Simulation summary

When Zn₄In₂Te₅ (#141) is calculated with r2SCAN+rVV10, the formation energy is -0.4 eV per atom.
We ran r²SCAN on Al2GeTe (I-42d) and found that its formation energy is -0.3 eV per atom.
We ran r2SCAN+U on Sr₅Cu₂O₈ (#139) and found that its formation energy is -2.3 eV per atom.
We ran r²SCAN on NaLaPt₂O₆ (#146) and found that its formation energy is -1.5 eV per atom.